First-principles data

Task: estimate the SevenNet-0 (machine-learned potential) result for phi-AgIn2 (100) (10.2 Å film).
Answer: specific surface energy 0.40 J/m²

Task: estimate the r²SCAN+rVV10 result for Sc6Al2O (111) in No. 225 (10.1 Å film).
Answer: density of states within about 0.2 eV of the Fermi energy 1.177 states/eV per atom

Task: estimate the hybrid DFT (HSE06) result for Ga_Sn in CdSnO3 in No. 62 (1 in 8).
Answer: substitution energy 2.31 eV

Task: estimate the LDA+U result for a (001) slab of SrMgZn (about 8 Å thick (on the ordered crystal's own axes), with Ba for the outermost Sr).
Answer: density of states within about 0.2 eV of the Fermi energy 0.820 states/eV per atom